Computed values

wurtzite Ga0.75Sc0.25N with 2.08% Gd on the cation sublattice, stress-free, single Ga35Sc12GdN48 special quasirandom structure, collective polarization reversal through the hexagonal-BN-like intermediate; DFT (LDA) (remark: the same calculation in r2SCAN+rVV10 missed its lab check; real films switch at far lower fields); Ec,int from the path's maximum slope, forward direction: 23.7 MV/cm; Ec,int from the path's maximum slope, backward direction: 23.6 MV/cm
wurtzite Al0.75Sc0.25N carrying Zn on the cation sublattice at 2.08% site occupancy and O on the anion sublattice at 2.08% site occupancy, stress-free, single Al35Sc12ZnN47O special quasirandom structure, collective polarization reversal through the hexagonal-BN-like intermediate; DFT-r2SCAN (remark: the same calculation in r2SCAN+rVV10 missed its lab check; real films switch at far lower fields); Ec,int from the path's maximum slope, forward direction: 18.8 MV/cm; Ec,int from the path's maximum slope, backward direction: 18.4 MV/cm
wurtzite AlN with Zn on 12.5% of the cation sites and compensating vacancies on 4.17% of the N sites, stress-free, one quasi-random Al42Zn6N46 cell, uniform polarization reversal through the layered hexagonal structure; DFT-PBEsol (remark: the same calculation in r2SCAN+rVV10 missed its lab check; real films switch at far lower fields); Ec,int from the path's maximum slope, forward direction: 26.4 MV/cm; Ec,int from the path's maximum slope, backward direction: 24.8 MV/cm
polar orthorhombic Hf0.5Zr0.5O2 (space group Pca2_1) with 6.25% of the cations replaced by Ca and 6.25% by W, cell relaxed to zero stress, single Hf14Zr14Ca2W2O64 SQS, all units switched together through Pbcm, oxygen penetrating the cation planes; DFT-PBEsol (remark: the same calculation in r2SCAN+rVV10 missed its lab check; real films switch at far lower fields); Ec,int from the path's maximum slope, forward direction: 17.3 MV/cm; Ec,int from the path's maximum slope, backward direction: 16.8 MV/cm